1. CoNi4Pd4 in I4/mmm, no. 139: r2SCAN maximum local magnetic moment 2.24 μ_B, magnetic polarization J 0.67 T, abs(P(EF)) 70 %, FM stabilisation energy against the most favourable competing order 82 meV per magnetic atom
2. BePd2S3 in P-4m2, no. 115: r2SCAN calculated E_gap 0.27 eV
3. CuGeIr3NaSb2SnTa3 in R3m, no. 160: HSE06 κL along a at 300 K (HSE06, BTE) 10.50 W m-1 K-1, lattice thermal conductivity along the b axis at 300 K from the Boltzmann transport equation with HSE06 10.50 W m-1 K-1, lattice thermal cond. κ_latt ∥ c (T = 300 K, HSE06, Boltzmann eq.) 2.97 W m-1 K-1, phonon mean free path at 50% cumulative lattice thermal conductivity at 300 K (BTE, HSE06) 35.9 nm, average lattice thermal conductivity without isotope scattering at 300 K from the Boltzmann transport equation using HSE06 8.07 W m-1 K-1, four-phonon scattering rate normalized to the total rate for heat-carrying phonons at 300 K (BTE at the HSE06 level) 4.0 %
4. YScO2(O2) in Cm: BSE on r²SCAN linear dichroism in O K-edge XAS 2.33 Mb, energy of the first O K-edge peak below the conduction band minimum (BSE) 1.0 eV